First-principles data

1. the gas-phase oxidative addition Ru(C2H5)Cp(CO) + HCl → RuH(C2H5)CpCl(CO): PBE0-D3(BJ)//ωB97X-D3(BJ) (remark: the same calculation in ωB97M-V missed its lab check on transition metals' reaction enthalpies; a species has a lower, rearranged form) ΔH_rxn at 298 K -39.0 kJ/mol
2. gas-phase reaction SiMe(OMe)3 + NH3 → Si(NH2)(OMe)3 + CH4: ωB97M-V//PBE0-D3(BJ) enthalpy of reaction at 298 K -64.8 kJ/mol, ΔG_rxn at 298 K and 1 bar -62 kJ/mol, ΔG_rxn at 500 K and 1 bar -60 kJ/mol, ΔG_rxn at 700 K and 1 bar -58 kJ/mol
3. gas-phase reaction TiCp(OMe)3 + H2O → Ti(OH)(OMe)3 + CpH: CCSD(T)//PBE0-D3(BJ) (remark: not checked against measurements) enthalpy of reaction at 298 K 18.3 kJ/mol
4. the gas-phase oxidative addition PtCl2(CO) + Si2H6 → Pt(SiH3)2Cl2(CO): PBE0-D3(BJ)//ωB97X-D3(BJ) (remark: the same calculation in ωB97M-V missed its lab check on transition metals' reaction enthalpies; a species has a lower, rearranged form) ΔH_rxn at 298 K -170.6 kJ/mol
5. gas-phase reaction SiH3(NMe2) + HF → SiH2F(NMe2) + H2: ωB97M-V//PBE0-D3(BJ) enthalpy of reaction at 298 K -144.5 kJ/mol, ΔG_rxn at 298 K and 1 bar -136 kJ/mol, ΔG_rxn at 500 K and 1 bar -130 kJ/mol, ΔG_rxn at 700 K and 1 bar -125 kJ/mol
6. gas-phase reaction SbH2Br → SbH + HBr: PBE0-D3(BJ) (remark: not checked against measurements) enthalpy of reaction at 298 K 166.5 kJ/mol, reaction entropy at 298 K and 1 bar 120 J/(mol K)
7. the gas-phase reaction Zn(C2H5)Cl → ZnCl + C2H5: ωB97M-V//PBE0-D3(BJ) (remark: not checked against measurements) enthalpy of reaction at 298 K 289.0 kJ/mol
8. gas-phase reaction AlH2(CH3CH(CH3)O) → AlH2(CH3CHO) + CH3: ωB97M(2)//PBE0-D3(BJ) (remark: not checked against measurements) enthalpy of reaction at 298 K 366.2 kJ/mol
9. gas-phase reaction Ru(EtCp)(dmpd) + H2O → Ru(dmpd)(OH) + EtCpH, dmpd: 2,4-dimethylpentadienyl: PBE0-D3(BJ) (remark: not checked against measurements) enthalpy of reaction at 298 K 219.5 kJ/mol, reaction entropy at 298 K and 1 bar 51 J/(mol K)
10. the gas-phase abstraction SnCl2 + H → SnCl + HCl: CCSD(T)//ωB97X-D3(BJ) ΔH_rxn at 298 K -33.9 kJ/mol
11. gas-phase reaction Si(CH3)3(NHSi(CH3)3) + cyclo[NHSiH2NHSiH2] → Si(CH3)3(NHSiH2NHSiH2NHSi(CH3)3), second reactant: a molecular model of a silazane ring of two Si; surface modeled: silicon nitride: r²SCAN-D4//ωB97X-D3(BJ) (remark: not checked against measurements; a structure keeps a stray imaginary mode) ΔH_rxn at 298 K -111.3 kJ/mol
12. gas-phase reaction Sc(OiPr)3 + NH3 → Sc(NH2)(OiPr)2 + iPrOH: ωB97M(2)//PBE0-D3(BJ) (remark: not checked against measurements) enthalpy of reaction at 298 K 77.8 kJ/mol
13. gas-phase oxidative addition Rh(EtCp)(CO) + HCl → RhH(EtCp)Cl(CO): r²SCAN-D4//ωB97X-D3(BJ) (remark: the same calculation in ωB97M-V missed its lab check on transition metals' reaction enthalpies) ΔH_rxn at 298 K -183.0 kJ/mol
14. gas-phase reaction Al(N(CH3)2)Cl2 → Al(N(CH3)2)Cl + Cl: optB88-vdW//PBE0-D3(BJ) (remark: not checked against measurements) enthalpy of reaction at 298 K 472.8 kJ/mol
15. gas-phase reaction MoCl5 + HF → MoFCl4 + HCl: ωB97M-V//PBE0-D3(BJ) (remark: not checked against measurements) enthalpy of reaction at 298 K -16.4 kJ/mol, ΔG_rxn at 298 K and 1 bar -19 kJ/mol, ΔG_rxn at 500 K and 1 bar -22 kJ/mol, ΔG_rxn at 700 K and 1 bar -24 kJ/mol
16. gas-phase reaction Hf(MeCp)2Me(OMe) + H2O → Hf(MeCp)2(OH)(OMe) + CH4: ωB97M(2)//PBE0-D3(BJ) (remark: not checked against measurements) enthalpy of reaction at 298 K -143.9 kJ/mol